a Si dangling bond (backed by three O) with added Cl near the interface of SiO2 on Si(001) (model 2), 2.6 Å into the amorphous SiO2 from interface 1 by HSE06 (remark: one site in one model; shallow levels aren't counted; a lower structure may be missing) → thermodynamically stable charge state across the entire band gap of Si 0.00 e